{"compound": "non-crystalline (PbO)0.545(Nb2O5)0.164(HfO2)0.242(Bi2O3)0.048", "method": "r2SCAN+rVV10", "remark": "a learned potential made the glass", "material density [g/cc]": 7.691, "modulus of elasticity in tension [GPa]": 54.4, "average cation coordination": 5.59, "bond length averaged over all bonds [Å]": 2.257, "formation energy per atom [eV per atom]": -2.42}
{"compound": "amorphous Sb28As13Ge5Te54", "method": "r2SCAN+rVV10", "remark": "a learned potential made the glass", "material density [g/cc]": 5.716, "modulus of elasticity in tension [GPa]": 22.0, "average coordination number": 2.70, "bond length averaged over all bonds [Å]": 2.804, "formation energy per atom [eV per atom]": 0.0302}
{"compound": "a-Co59Zr20Fe15B6 (at.%)", "method": "r2SCAN", "remark": "a learned potential made the glass", "material density [g/cc]": 7.938, "average coordination number": 12.1, "bond length averaged over all bonds [Å]": 2.627, "formation energy per atom [eV per atom]": -0.0410}
{"compound": "non-crystalline (SiO2)0.788(La2O3)0.109(Al2O3)0.103", "method": "a learned potential", "mass density ρm [g/cc]": 3.087, "atomic number density ρ0 [atoms/nm³]": 68.14, "mean coordination of the cations": 4.544}